Computed values

DD-RSH-CAM run on m-O2Zr, interstitial manganese (remark: a lower state may be missing; the carriers may be the host's own; a charge may not be stable; this method missed its lab check) finished: maximum stable charge state = 5 e
r²SCAN with HSE06 band edges run on 4H-CSi, tantalum-on-carbon substitution, at the 2a Wyckoff position with 4 Si nearest neighbours, average distance 1.89 Å (remark: a further charge may be stable) finished: maximum stable charge state = 3 e, lowest charge state that is stable = -1 e
DD-RSH-CAM run on HfZrO4 in P-1, Cr on Hf's site, an ordered alloy (remark: a further charge may be stable; this method missed its lab check) finished: maximum stable charge state = 1 e, lowest charge state that is stable = -2 e
HSE run on zinc-blende CdS in F-43m, cubic, interstitial phosphorus (remark: a lower state may be missing; a further charge may be stable; this method missed its lab check) finished: maximum stable charge state = 3 e